{"formula": "SiF2 adsorbed on the Si-terminated (112) surface of tetragonal MoSi2", "xc": "rev-vdW-DF2", "shortest adsorbate-surface Si-Si bond length [Å]": 2.29, "closest Si(ads)–Mo(surf) contact [Å]": 2.50, "F–Si bond length in the adsorbate [Å]": 1.61}